r2SCAN+U gives CuCdPtO4 [Imma, no. 74] a mean Cu Bader volume of 9.9 Å³, a mean Cd Bader volume of 16.6 Å³, a mean Pt Bader volume of 12.7 Å³ and a mean O Bader volume of 11.7 Å³.

r2SCAN meta-GGA predicts that CuRhVS4 [Imma, no. 74] has a NN Cu–S separation of 2.24 Å, a NN Rh–S separation of 2.38 Å and a NN V–S separation of 2.39 Å.